Si(100)-(2×1), with one Cl on each dimer atom, reaction Cl* + Ge2H6 → H* + GeH2(GeH3)Cl, 1.18 nm² cell / r2SCAN+rVV10 (remark: this method missed its lab check on barriers) / activation barrier (from the adsorbed state): 1.57 eV / transition-state energy (relative to the separated reactants): 1.33 eV
(101)-oriented α-cristobalite SiO2 with 4.9 single surface silanol groups per square nanometer, etch step (*O)3SiF + HCOOH(g) → (*O)2SiF(OCHO) + *OH (HCOOH breaking the Si-O back bond), 1.63 nm² slab model / HSE06-D3(BJ)//r2SCAN+rVV10 (remark: r2SCAN+rVV10 missed its lab check on barriers) / activation barrier (from the adsorbed state): 1.48 eV / transition-state energy (relative to the separated reactants): 0.79 eV / reverse barrier: 0.10 eV
a-Si3N4 (NH2 areal density = 4.3 nm⁻², NH areal density = 4.3 nm⁻²), etch step (*N)SiF3 + HF(g) + NH3(g) → *NH + NH3(g) + SiF4(g) (HF breaking the last Si-N back bond, with NH3 as the proton's relay; once the site has reacted with 2 HF; the site also has a dative bond to *NH2), Si site with initial bond lengths Si–F 1.61, 1.61 and 1.63 Å, Si–N 1.73 and 2.15 Å, cleavage of the 1.73 Å bond, 1.16 nm² surface cell / HSE06-D3(BJ)//r2SCAN+rVV10 (remark: r2SCAN+rVV10 missed its lab check on barriers; a higher saddle may lie on the way; its edge-sharing tetrahedra may be unusually reactive; one patch of a glass that a learned potential made; one site of one small amorphous model; the surface is metastable, as it has a lower form) / activation barrier (from the adsorbed state): 1.15 eV / transition-state energy (relative to the separated reactants): -0.18 eV
otherwise hydrogen-covered silicon (001)-(2×1) surface, reaction Si3H8(g) → Si2H5* + SiH3* (dissociative adsorption; Si2H5 goes to the Ge atom and SiH3 to the Si atom) at the two atoms of one dimer (bare Si and bare Ge), lateral cell area of 2.36 nm² / r2SCAN+rVV10 (remark: this method missed its lab check on barriers) / activation barrier (from the adsorbed state): 0.39 eV / transition-state energy (relative to the separated reactants): -0.22 eV / reverse barrier: 2.30 eV / overall barrier (largest rise from any state to a later one): 0.39 eV